Computed values

* amorphous Y2Si2O7 network, reaction Si-O + NH3 → Si-NH2 + H-O of one molecule with one Si-O bond, at one 1.61 Å bond of the attacked SiO4 unit, selected for low transition-state energy, the leaving O bound to 1 Si and 2 Y at 88° and 141° from the bond: transition-state theory on r2SCAN+rVV10 (remark: not checked against measurements; a learned potential made the glass; other bonds change too; may be several orders of magnitude too high; the search is unsure in glasses with a metal; the highest of 2 saddles; includes the molecule's move from another atom, where it may react more easily; the attacked bond doesn't fully break; no tunnelling or back reaction) log10 rate coefficient (s⁻¹, molecule already at the bond, 25 °C) -5.4
* B- and P-doped silica glass with B:P:Si = 3:2:14 (simulated as Si28B6P4O75), reaction B-O + H2S → B-SH + H-O of one molecule with one B-O bond, one typical site, d(B–O) = 1.36 Å, ∠B–O–Si = 137°, attacked B coordination 3 O, leaving O coordination 1 B + 1 Si: transition-state theory on r2SCAN+rVV10 (remark: not checked against measurements; the glass is a bond-switching model; may be several orders of magnitude too high; the attacked bond doesn't fully break; no tunnelling or back reaction) log10 rate coefficient (s⁻¹, molecule already at the bond, 25 °C) -15.9, log10 of the rate in s⁻¹, normalized per bond, at the equilibrium gas loading for 1 bar and 25 °C -26.2
* O diffusion toward the bulk at the W(110) surface, O coverage 10.5 nm⁻² (6 per cell), least strongly bound atom, lowest-energy adsorption site → lowest-energy subsurface site (depth ≤ 2.15 Å), others stay on the surface: BEEF-vdW + harmonic transition-state theory on rescaled rev-vdW-DF2 geometries and vibrations (remark: not checked against measurements; rough, as the saddle is mainly a motion of other atoms; the saddle leads to a state with another adatom moved) log₁₀(k/s⁻¹) at 200 °C -27.9, log₁₀(k/s⁻¹) at 300 °C -20.8, log₁₀(k/s⁻¹) at 400 °C -15.7
* outward diffusion of S at the Nb(110) surface, 1.6 S atoms/nm², from its most stable site 2.15 to 4.3 Å deep to that up to 2.15 Å deep: RPBE + harmonic transition-state theory on rescaled rev-vdW-DF2 geometries and vibrations (remark: not checked against measurements) log₁₀(k/s⁻¹) at 200 °C -3.8, log₁₀(k/s⁻¹) at 300 °C -0.9, log₁₀(k/s⁻¹) at 400 °C 1.2
* hydrogenated amorphous silicon carbonitride (SiCN:H) with 21% H (modelled as Si46N32C26H28), reaction Si-C + H2 → Si-H + H-C of one molecule with one Si-C bond, at one 1.9 Å bond picked for a low product, with the attacked Si bonded to 2 N and 2 C, and the leaving C to 3 Si at angles of 110° and 117° to the bond: transition-state theory on r2SCAN+rVV10 (remark: not checked against measurements; the glass is a bond-switching model; other bonds change too; this glass's gap and easiest reactions may be those of defects; no tunnelling or back reaction) log10 rate coefficient (s⁻¹, molecule already at the bond, 400 °C) 0.9, log10 of the rate in s⁻¹, normalized per bond, at the equilibrium gas loading for 1 bar and 400 °C -12.2, log10 rate coefficient (s⁻¹, molecule already at the bond, 900 °C) 6.1, log10 of the rate in s⁻¹, normalized per bond, at the equilibrium gas loading for 1 bar and 900 °C -4.0
* B diffusion into the Al/Co-terminated CoAl(110) surface, 1.5 B/nm², most stable surface site → most stable subsurface site within the top 2.15 Å: rev-vdW-DF2 + harmonic transition-state theory (remark: not checked against measurements) log₁₀(k/s⁻¹) at 200 °C -3.3, log₁₀(k/s⁻¹) at 300 °C -0.5, log₁₀(k/s⁻¹) at 400 °C 1.5
* amorphous HfAl2O5 network, reaction Hf-O + H2 → Hf-H + H-O of one molecule with one Hf-O bond, site: one bond selected for low TS energy, length: 2.09 Å, attacked Hf neighbours: 6 O, leaving O neighbours: 2 Al + 1 Hf, angles to the bond at O: 99°, 111°: transition-state theory on r2SCAN+rVV10 (remark: not checked against measurements; a learned potential made the glass; other bonds change too; may be several orders of magnitude too high; the search is unsure in glasses with a metal; includes the molecule's move from another atom, where it may react more easily; rough, as the saddle's unstable mode wasn't resolved; the attacked bond doesn't fully break; no tunnelling or back reaction) log10 rate coefficient (s⁻¹, molecule already at the bond, 25 °C) 3.2
* nitrogen in-diffusion at the ferromagnetic cobalt(0001) surface, N coverage 10.5 nm⁻² (5 per cell), least strongly bound atom, lowest-energy adsorption site → lowest-energy subsurface site (depth ≤ 2.15 Å), others stay on the surface: r2SCAN+rVV10 + harmonic transition-state theory on rescaled rev-vdW-DF2 geometries and vibrations (remark: not checked against measurements; a lower route may have been missed) log₁₀(k/s⁻¹) at 200 °C 1.8, log₁₀(k/s⁻¹) at 300 °C 3.7, log₁₀(k/s⁻¹) at 400 °C 5.1
* outward diffusion of O at the N-terminated ε-TaN(10-11) surface, the most weakly bound atom of an adsorbed layer of 4.8 O atoms/nm² (4 per cell), with the others left on the surface, from its most stable site 2.15 to 4.3 Å deep to that up to 2.15 Å deep: rev-vdW-DF2 + harmonic transition-state theory (remark: not checked against measurements; the saddle leads to a state with a displaced host atom) log₁₀(k/s⁻¹) at 200 °C -20.2, log₁₀(k/s⁻¹) at 300 °C -14.4, log₁₀(k/s⁻¹) at 400 °C -10.3
* N diffusion toward the bulk at the Mo(100) surface, 5.0 N/nm² adlayer (4/cell), weakest-bound atom, subsurface ≤ 2.15 Å deep → 2.15–4.3 Å deep, most stable site of each range, rest on the surface: RPBE + harmonic transition-state theory on rescaled rev-vdW-DF2 geometries and vibrations (remark: not checked against measurements) log₁₀(k/s⁻¹) at 200 °C -4.7, log₁₀(k/s⁻¹) at 300 °C -1.6, log₁₀(k/s⁻¹) at 400 °C 0.5
* F out-diffusion at the Cu(111) surface, 5.9 F/nm² adlayer (3 per cell), initial state: weakest-bound atom at its most stable site up to 2.15 Å deep, final state: at its most stable surface site, others adsorbed throughout: r2SCAN+rVV10 + harmonic transition-state theory on rescaled rev-vdW-DF2 geometries and vibrations (remark: not checked against measurements; a host atom moved far off its site; metastable, as a structure with another adatom moved lies lower; a lower route may have been missed; rough, as the saddle is mainly a motion of other atoms; the saddle leads to a state with another adatom moved) log₁₀(k/s⁻¹) at 200 °C 11.7, log₁₀(k/s⁻¹) at 300 °C 11.9, log₁₀(k/s⁻¹) at 400 °C 12.0
* amorphous La2Si2O7, reaction La-O + H2S → La-SH + H-O of one molecule with one La-O bond, at one 2.64 Å bond picked for a low transition state and for a low product, with the attacked La bonded to 9 O, and the leaving O to 3 La at angles of 95° and 138° to the bond: transition-state theory on r2SCAN+rVV10 (remark: not checked against measurements; a learned potential made the glass; other bonds change too; the search is unsure in glasses with a metal; the attacked bond doesn't fully break; no tunnelling or back reaction) log10 rate coefficient (s⁻¹, molecule already at the bond, 400 °C) 11.6, log10 of the rate in s⁻¹, normalized per bond, at the equilibrium gas loading for 1 bar and 400 °C 7.5, log10 rate coefficient (s⁻¹, molecule already at the bond, 900 °C) 12.2, log10 of the rate in s⁻¹, normalized per bond, at the equilibrium gas loading for 1 bar and 900 °C 6.4
* amorphous TiO2 network, reaction Ti-O + H2S → Ti-SH + H-O of one molecule with one Ti-O bond, one site selected for a low-lying transition state and product, d(Ti–O) = 2.08 Å, ∠Ti–O–Ti = 143°, attacked Ti with 5 O neighbors, leaving O with 2 Ti: transition-state theory on r2SCAN+rVV10 (remark: not checked against measurements; a learned potential made the glass; other bonds change too; may be several orders of magnitude too high; the search is unsure in glasses with a metal; includes the molecule's move from another atom, where it may react more easily; the attacked bond doesn't fully break; no tunnelling or back reaction) log10 rate coefficient (s⁻¹, molecule already at the bond, 25 °C) 7.5
* near-surface N diffusion into the Al-terminated NiAl(100) slab, N coverage 10.6 nm⁻² (7 per cell), least strongly bound atom, lowest-energy adsorption site → lowest-energy subsurface site (depth ≤ 2.15 Å), others stay on the surface: BEEF-vdW + harmonic transition-state theory on rescaled rev-vdW-DF2 geometries and vibrations (remark: not checked against measurements) log₁₀(k/s⁻¹) at 200 °C -50.8, log₁₀(k/s⁻¹) at 300 °C -39.7, log₁₀(k/s⁻¹) at 400 °C -31.8
* amorphous MgSiO3 network, reaction Si-O + H2 → Si-H + H-O of one molecule with one Si-O bond, at one 1.65 Å bond of the attacked SiO4 unit, selected for low transition-state energy, the leaving O bound to 1 Si and 2 Mg at 93° and 113° from the bond: transition-state theory on r2SCAN+rVV10 (remark: not checked against measurements; a learned potential made the glass; other bonds change too; may be several orders of magnitude too high; the search is unsure in glasses with a metal; the highest of 2 saddles; rough, as the saddle's unstable mode wasn't resolved; no tunnelling or back reaction) log10 rate coefficient (s⁻¹, molecule already at the bond, 25 °C) -14.3, log10 of the rate in s⁻¹, normalized per bond, at the equilibrium gas loading for 1 bar and 25 °C -23.4
* S out-diffusion at the Ru(10-11) surface, sulfur at 1.5 atoms/nm², subsurface-to-surface, from the lowest-energy site 2.15–4.3 Å deep to the lowest-energy surface site: RPBE + harmonic transition-state theory on rescaled rev-vdW-DF2 geometries and vibrations (remark: not checked against measurements; a host atom moved far off its site; the saddle leads to a state with a displaced host atom) log₁₀(k/s⁻¹) at 200 °C 9.9, log₁₀(k/s⁻¹) at 300 °C 10.4, log₁₀(k/s⁻¹) at 400 °C 10.8